Calculated properties

ruthenium (P6<sub>3</sub>/mmc, no. 194), atomic Br_ads on the (0001) face, A step (close-packed, square microfacet) on (01-19), unreconstructed, terraces averaging 10.5 Å between alternating A and B steps, 1 Br/8.1 Å of step, fcc threefold hollow at the step, Br–Ru coordination 1 (foot) + 2 (terrace) / PBEsol (remark: not checked against measurements; on a coarse k-mesh; may be a saddle) / relative energy (lowest-energy step site set to zero): 0.33 eV
titanium nitride (Fm-3m, no. 225), atomic N_ads on the (100) face, unreconstructed, with the step along [010], on the vicinal (501) surface with terraces 10.5 Å wide, one N per 8.4 Å of step, with N at the step, bonded to 1 N of the step's foot, 1 Ti of the step's foot and 1 Ti of the terrace / PBEsol (remark: not checked against measurements; on a coarse k-mesh; may be a saddle) / relative energy (lowest-energy step site set to zero): 1.60 eV